Compound & System & Functional & Remark & Result \\
\hline
H_i near the SiO2/Si0.75Ge0.25(110) interface, Si0.75Ge0.25 coherently strained to Si & 0.1 Å into the Si0.75Ge0.25 from interface 2, bonded to 1 O at charge +1, bonded to 1 Si at charge -1 & TASK & one site in one model; a metastable level in HSE06; its depth differs with its charge; the same calculation in HSE06 missed its lab check & Et − Ev (+1/0), Si0.75Ge0.25 0.32 eV \\
interstitial hydrogen near the interface of a HfO2/SiO2 stack on Si0.75Ge0.25(001) strained to the Si lattice & depth 6.6 Å in Si0.75Ge0.25 from interface 4 between its lower (001) face and SiO2, coordinated by 2 Si at q = +1, by 1 Si at q = -1 & TASK & one site in one model; a metastable level in HSE06; the same calculation in HSE06 missed its lab check & Et − Ev (+1/0), Si0.75Ge0.25 0.48 eV; Et − Ev (0/-1), Si0.75Ge0.25 0.32 eV \\
a Ge vacancy near the interface of pseudomorphic Si0.75Ge0.25 on Si(001) & 2.1 Å into the Si0.75Ge0.25 from interface 1, at a site bonded to 4 Si & HSE06 hybrid DFT & one site in one model; one charge is only metastable; a nearby site is lower; a lower state of another sort isn't counted; this method missed its lab check & Et − Ev (+2/+1), Si0.75Ge0.25 -0.19 eV; CTL (+2/+1) depth below the Si0.75Ge0.25 CBM 1.10 eV; ε(+2/+1) − E_VBM, Si 0.07 eV; thermodynamic transition level (+2/+1), energy below the conduction band minimum of Si 1.06 eV; Et − Ev (+1/0), Si0.75Ge0.25 -0.15 eV; CTL (+1/0) depth below the Si0.75Ge0.25 CBM 1.07 eV \\